Computed values

Within PBEsol ΔSCF on r2SCAN+rVV10 geometries, a Cl atom (in CH3Cl2Si; bonded to Si, and to Hf of the surface) of reacted SiMeCl3 (split into CH3Cl2Si (on Hf and O) and Cl (on Hf)) on hydroxylated (-111) surface of monoclinic HfO₂ with 2.3 terminal and 2.3 bridging OH groups per nm² (adsorption density 0.76 nm⁻²) (remark: not checked against measurements; other products may be lower) is found to have a core-level Cl 2p3/2 binding-energy shift (relative to Cl bonded to Si in gaseous SiMeCl3) of -1.18 eV.

Within HSE06 ΔSCF on r2SCAN+rVV10 geometries, a Cl atom (bonded to Al) of intact adsorbed AlCl3 on low quartz SiO₂(10-10) with 7.6 vicinal hydroxyls per nm² (adsorption density 0.76 nm⁻²) (remark: not checked against measurements) is found to have a Cl 2p3/2 binding energy minus that of Cl bonded to Al in gaseous AlCl₃ of -1.67 eV.